Computed values

Q: What does r²SCAN give for BaSi(PO4)2 (C2/m) (at 600 K)?
A: The cubic force at classical thermal amplitudes (% of harmonic) is 17, the four-phonon percentage of the total scattering rate of heat-carrying phonons is 17 and the wave-like tunneling share of κL in percent is 20.